DFT results

With r²SCAN, we obtain for Ba(BF4)2 (space group Fddd) a calculated density of 3.33 g/cm3, a decomposition energy (negative if stable) of 27 meV atom⁻¹ and a crystal binding energy relative to isolated atoms of 5.42 eV atom⁻¹. With r²SCAN, we obtain for Sr2Mg3S5 (space group Pnnm) a computed direct gap Eg^dir of 3.04 eV. Calculations on PtSnTe (space group Pca21) with r²SCAN yield an E_form of -0.6 eV atom⁻¹. With r²SCAN, we obtain for Mn2ZnSi3 (space group Amm2) a computed Eg of 0.5 eV. Calculations on ScGa3O3 (space group C2/m) with r²SCAN yield an E_form of -2.1 eV atom⁻¹. With r²SCAN+rVV10, we obtain for BeGe2P2 (space group P1) a calculated density of 3.91 g/cm3, a decomposition energy (negative if stable) of 47 meV atom⁻¹ and a crystal binding energy relative to isolated atoms of 4.05 eV atom⁻¹. With r²SCAN+rVV10, we obtain for Bi2B9S9 (space group P-1) a computed Eg of 0.5 eV. Calculations on the BaNi3Ir2O12 (0001) surface (space group P-3) with r²SCAN yield an ionization energy of 6.3 eV. With r²SCAN, we obtain for In2RuO5 (space group C2/c) a computed direct gap Eg^dir of 0.87 eV. Calculations on CdZnGe2As4 (space group I-4) with r²SCAN yield a calculated density of 5.41 g/cm3, a decomposition energy (negative if stable) of 10 meV atom⁻¹ and a crystal binding energy relative to isolated atoms of 2.90 eV atom⁻¹. With r²SCAN+rVV10, we obtain for CuAu2TiSe4 (space group P-42m) a calculated density of 6.89 g/cm3, a decomposition energy (negative if stable) of 107 meV atom⁻¹, a crystal binding energy relative to isolated atoms of 3.89 eV atom⁻¹ and a DOS at the Fermi level of 0.84 per eV per atom. With r²SCAN with independent particles and HSE06's gap, where absorption reaches 1 per μm, we obtain for HfI2Br (space group C2/m) (gap: HSE06, wavelength: 589, thickness: 500) (remark: by direct transitions alone, 0.26 eV above the indirect gap) a photon energy at which the absorption coefficient reaches 1 μm⁻¹ of 1.26 eV.